Simulation summary

| formula | system | method | remark | E<sub>ad</sub> (negative = bound) [eV] |
|---|---|---|---|---|
| O2 adsorbed on Rh(211) precovered with 2.8 CH2CHCH2 per nm² | 1.07 nm² cell | RPBE//rev-vdW-DF2 | the same calculation in rev-vdW-DF2 missed its lab check on clean surfaces | -1.02 |